formula	system	theory	remark	result
the aqueous conversion of [Hf(HPO4)(OH)4(H2O)]²⁻ (octahedral, singlet, ligand bound by 1 phosphoryl O, protonated at phosphoryl O) to [Hf(H2PO4)(OH)5]²⁻ (octahedral, singlet, ligand bound by 1 phosphoryl O, protonated at phosphoryl O ×2)	balanced by liquid water; ligand, in any protonation state: phosphate	LC-ωPBE-D3(BJ)/SMD//B3LYP-D4 with no outer waters	not checked against measurements	standard Gibbs energy change at 25 °C 8.4 kJ/mol
adsorbate-free Cu(111)	Si atom (in C3H7Cl2Si; bonded to C and 2 Cl, and to 2 Cu of the surface) of reacted Si(nPr)Cl3 (split into C3H7Cl2Si (on Cu) and Cl (on Cu)), coverage 1.14 per nm²	r2SCAN ΔSCF on r2SCAN+rVV10 geometries	its lab check passed, but had no case like this; other products may be lower	core-level Si 2p3/2 binding energy (from the Fermi level, calibrated to one measured line) 100.88 eV
bare TiN(100)	N atom (bonded to N and O, and to Ti of the surface) of intact adsorbed N2O, coverage 0.86 per nm²	PBEsol ΔSCF on r2SCAN+rVV10 geometries	its lab check passed, but had no case like this; at best metastable, as a reacted form is lower	core-level N 1s binding energy (from the Fermi level, calibrated to one measured line) 401.21 eV; core-level N 1s binding-energy shift (relative to the substrate's own line) 3.78 eV
amorphous sp²-bonded BN	one Ne atom, at one cell's bottleneck, in a ring of 9 B and 9 N atoms, centred 2.17 Å from the nearest atom of the undisturbed glass, closest contact Ne to N 2.36 Å, at the transition state	r2SCAN+rVV10	the glass is a bond-switching model	Bader charge of Ne -0.04 e; largest displacement of an atom of the glass 0.21 Å; strain energy of the glass 0.16 eV